Compound & Space group & System & Method & Remark & Result \\
\hline
trigonal Be1 Se1 Te1 Zn1 & P3m1, #156 & Li-on-Be substitution, sublattice concentration 1/9 & DFT-PBE & - & lattice constant a 4.024 Å; lattice constant c 6.665 Å; mean distance from the doped site to its 4 nearest neighbours 2.588 Å; change in volume per atom 1.179 % \\
orthorhombic Al2 As1 Ga1 In1 P3 & Ima2, #46 & - & DFT-HSE06 & doubtful: it includes the strain energy of another functional's geometry & energy of mixing from Ga2Al2P3As and In2Al2P3As in the Amm2 structure 7.343 meV/atom \\